DFT results

Si3H8* → SiH3SiH2SiH2* + H* step on CsCl-type RuSi(110) with Ru/Si termination and a tmm precoverage of 2.1 nm⁻², 0.97 nm² cell, tmm: trimethylenemethane
functional: RPBE//rev-vdW-DF2
remark: not checked against measurements; an adsorbate has partly split; it may split as it lands; the surface itself rearranges
reaction energy with each species adsorbed separately: -0.24 eV

clean (100) facet of TiN, ordered monolayer of the phosphonic acid C18H39O3P (R-PO(OH)2 → RPO3H* + ½ H2, R = octadecyl)
functional: rev-vdW-DF2
remark: this kind of calculation missed its lab check
molecular areal density of lowest energy per molecule (candidates 3.2, 3.74 and 4.48): 4.48 molecules/nm²

orthorhombic titanium silicide (TiSi2) [Cmcm], Ni dissolved, rich limits from the elemental reference phases or the onset of spontaneous vacancy formation, neglecting secondary compound phases
functional: PBEsol on r2SCAN geometries
remark: not checked against measurements
equilibrium activation energy for diffusion by the interstitial mechanism, relative to its most stable site (Ti-rich limit): 4.79 eV
equilibrium activation energy for diffusion by the interstitial mechanism, relative to its most stable site (Si-rich limit): 3.78 eV

interstitial hydrogen near the interface between amorphous Al2O3 and the underlying amorphous Si3N4, z = 4.6 Å into a-Al2O3 (z = 0 at interface 1), nearest bonded atoms 1 O at q = +1 and 1 Al at q = -1
functional: r2SCAN meta-GGA
remark: one site in one model; shallow levels aren't counted; its depth differs with its charge
stable charge state at the a-Si3N4 VBM: 1 e
charge state of lowest formation energy at the conduction band minimum of amorphous Si3N4: -1 e

Ge(110) with a single hydrogen atom chemisorbed on each first-layer germanium atom, etch step (*Ge)(*GeH)2GeH + H2(g) → (*GeH)2GeH2 + *GeH (H2 breaking the Ge-Ge back bond), 1.36 nm² slab model
functional: r2SCAN+rVV10
new germanium–hydrogen bond length in the product, shorter of two: 1.53 Å
longer new Ge-H bond, product-state length: 1.54 Å

Ir(COD)(Cp)(ads) + O(ads) → Ir(cyclo[CH2CH2CHCHCH2CHCHCH])(Cp)(ads) + OH(ads) on Ir(100), cod: 1,5-cyclooctadiene
functional: RPBE//rev-vdW-DF2
activation barrier from reactants adsorbed at infinite separation: 1.38 eV

alpha-quartz SiO2 [P3221], C on O's site next to interstitial K, charge +1, spin 1, about C1 symmetry, nucleus: Si with 3 O at 1.59 to 1.63 Å and 1 C at 1.82 Å, 1.82 Å from the atom with the most spin
functional: DD-PBE0 on HSE06 geometries
spin density integrated over the atom's Voronoi cell: 0.033 electrons

perovskite SrTiO3:Na,Ta (2 Na_Sr + 2 Ta_Ti per 8 f.u.), single SQS, zero stress, space group Cm, pseudocubic a ≤ b ≤ c
functional: DFT-LDA
remark: the same calculation in r2SCAN+rVV10 missed its lab check; the cell is polar, so this may be a frozen ferroelectric's response; omits the quantum motion that keeps real SrTiO3 non-polar
a-axis soft-mode frequency: 87 1/cm
frequency of the soft mode polarized along b: 83 1/cm
soft phonon frequency for polarization along c: 83 1/cm
relative weight of the soft mode in the phonon part of the permittivity (E ∥ a): 0.21
relative contribution of the soft mode to the lattice dielectric constant along b: 0.16
Δε_soft/ε_ion along c: 0.16